Sc-substituted wurtzite AlN (27.1% cation-site substitution), fully relaxed Al35Sc13N48 supercell, one special quasi-random structure by LDA (remark: the same calculation in HSE06 missed its lab check) => calculated band gap (counting any defect levels) 3.4 eV
Ge-doped wurtzite GaN with Ge on 6.25% of cation sites and charge-compensating vacancies on 2.08% of cation sites, unstressed, one Ga44Ge3N48 SQS, +P to −P along the lowest unconstrained path located, 48 f.u. switched by HSE06 on r2SCAN+rVV10 geometries => calculated band gap (at the transition state) 2.4 eV
bilayer of α-In2Se3-type In2S3 (fourfold side down) in AbBcA CaAbC stacking, atomic planes listed from the bottom, A/B/C for anions and a/b/c for cations by HSE06 on r2SCAN+rVV10 geometries (remark: not checked against measurements; a layer's own planes slip at some shifts, so it may keep its form only by symmetry) => calculated band gap 0.4 eV
180° domain wall on (010) in polar orthorhombic (Pca21) ZrO2, with the tetragonal pattern reversed and the polar layers in register, which is locally Pbca, strained across the polar axis by 0% along a and -3% along b by r2SCAN+rVV10 (remark: not checked against measurements) => calculated band gap (of a single domain, on the supercell's k-mesh) 4.3 eV, calculated band gap (with the walls, on the supercell's k-mesh) 4.3 eV, VBM energy measured from the VBM of a single domain -0.01 eV, conduction band minimum relative to that of a single domain -0.04 eV
monoclinic (P21/c) HfO2 with V on 3.12% of the cation sites and N on 1.56% of the anion sites, stress-free, one quasi-random Hf31VO63N cell by LDA (remark: not checked against measurements) => calculated band gap (counting any defect levels) 2.3 eV
P42/nmc-phase ZrO2 with 3.12% La and 3.12% Y cation substitution, compensated by vacancies on 1.56% of the O sites, fully relaxed Zr30LaYO63 supercell, one special quasi-random structure by LDA (remark: not checked against measurements) => calculated band gap (counting any defect levels) 3.9 eV
monoclinic P21/c Hf0.5Zr0.5O2 with 6.25% cation-site Y doping and 1.56% of O sites vacant for charge compensation, on a (001) polar-phase template at 0% epitaxial strain, in its own energetically favored orientation, one Hf15Zr15Y2O63 quasirandom configuration by HSE06 on r2SCAN+rVV10 geometries (remark: not checked against measurements) => calculated band gap (counting any defect levels) 5.3 eV
tetragonal P42/nmc ZrO2 with Gd substituting 6.25% of the cation sites and charge-compensating vacancies on 1.56% of the O sites, on a (001) polar-phase template at 0% epitaxial strain, in its own energetically favored orientation, one Zr30Gd2O63 quasirandom configuration by HSE06 on r2SCAN+rVV10 geometries (remark: not checked against measurements; 4f levels left out) => calculated band gap (counting any defect levels) 5.6 eV
Gd-substituted wurtzite AlN (33.3% cation-site substitution), (0001) film, in-plane biaxial strain +3%, a single quasi-random Al32Gd16N48 configuration by HSE06 on r2SCAN+rVV10 geometries (remark: this method missed its lab check; 4f levels left out) => calculated band gap (counting any defect levels) 3.4 eV
ZnO with dual cation substitution by Li (25%) and Sc (25%) in the layered-hexagonal (h-BN-type) phase, layers held planar, fully relaxed Zn24Li12Sc12O48 supercell, one special quasi-random structure by PBEsol (remark: the same calculation in HSE06 missed its lab check) => calculated band gap (counting any defect levels) 1.4 eV
Gd:Hf0.5Zr0.5O2 in the antipolar Pbca phase, 6.25 cation% Gd, with compensating V_O on 1.56% of O sites, on a (001) polar-phase template at +1% epitaxial strain, in its own energetically favored orientation, one Hf15Zr15Gd2O63 quasirandom configuration by PBEsol (remark: not checked against measurements; 4f levels left out) => calculated band gap (counting any defect levels) 3.5 eV
nonstoichiometric perovskite CaTiO3 missing 1 Ca and 1 O per 8-formula-unit supercell, lowest-energy ordering sampled, stress-free Pm structure by LDA (remark: not checked against measurements; functionals give different space groups) => calculated band gap 2.5 eV
polar orthorhombic (Pca21) Hf0.5Zr0.5O2 with Ce on 6.25% of the cation sites, clamped to the polar phase's (001) plane at -3% biaxial strain, in its own lowest orientation, one quasi-random Hf15Zr15Ce2O64 cell by HSE06 on r2SCAN+rVV10 geometries (remark: not checked against measurements) => calculated band gap (counting any defect levels) 4.1 eV
polar orthorhombic (Pca21) HfO2 with La on 6.25% of the cation sites and F on 3.12% of the anion sites, stress-free, one quasi-random Hf30La2O62F2 cell, lowest unconstrained path found for polarization reversal in 32 formula units by HSE06 on r2SCAN+rVV10 geometries => calculated band gap (at the transition state) 5.9 eV
perovskite phase of BaSnO3, (110) film at -2% biaxial strain, space group Cmmm by r2SCAN+rVV10 (remark: not checked against measurements; functionals give different space groups) => calculated band gap 1.9 eV
rutile-type TiO2 with 1 substitutional Zn on the Ti sublattice and 1 vacancy on the O sublattice per 8-formula-unit cell, lowest-energy config. found, stress = 0, SG Cm by PBEsol (remark: not checked against measurements) => calculated band gap 2.3 eV
polar orthorhombic (Pca21) ZrO2 with Al on 6.25% of the cation sites and F on 3.12% of the anion sites, unstressed, one Zr30Al2O62F2 SQS, +P to −P along the lowest unconstrained path located, 32 f.u. switched by HSE06 on r2SCAN+rVV10 geometries => calculated band gap (at the transition state) 5.5 eV
non-polar orthorhombic (Pbcn) HfO2 with Ba on 3.12% of the cation sites and compensating vacancies on 1.56% of the O sites, clamped to the polar phase's (111) plane at +3% biaxial strain, in its own lowest orientation, one quasi-random Hf31BaO63 cell by r2SCAN (remark: not checked against measurements) => calculated band gap (counting any defect levels) 4.6 eV
tetragonal (P42/nmc) Hf0.5Zr0.5O2 doped with 6.25 at.% Te (cation basis), fully relaxed Hf15Zr15Te2O64 supercell, one special quasi-random structure by HSE06 on r2SCAN+rVV10 geometries (remark: not checked against measurements) => calculated band gap (counting any defect levels) 4.7 eV
HfO2 + 3.12 at.% C (cation basis), orthorhombic Pbca, antipolar, fully relaxed Hf31CO64 supercell, one special quasi-random structure by HSE06 on r2SCAN+rVV10 geometries (remark: not checked against measurements) => calculated band gap (counting any defect levels) 5.5 eV
TiO2 in the rutile structure, biaxially strained (101) film, ε = 0%, space group I212121 by PBEsol (remark: not checked against measurements; its symmetry isn't settled) => calculated band gap 1.9 eV
wurtzite AlN with B on 16.7% of the cation sites, (0001) film at -1% biaxial strain, one quasi-random Al40B8N48 cell by r2SCAN (remark: the same calculation in HSE06 missed its lab check) => calculated band gap (counting any defect levels) 5.2 eV
wurtzite Al0.75Sc0.25N with In on 12.5% of the cation sites, stress-free, one quasi-random Al30Sc12In6N48 cell by HSE06 (remark: this method missed its lab check) => calculated band gap (counting any defect levels) 4.2 eV
Sr-doped polar orthorhombic HfO2 (Pca2₁) with Sr on 3.12% of cation sites and charge-compensating vacancies on 1.56% of O sites, (111) film, in-plane biaxial strain +2%, a single quasi-random Hf31SrO63 configuration by HSE06 on r2SCAN+rVV10 geometries (remark: not checked against measurements) => calculated band gap (counting any defect levels) 5.3 eV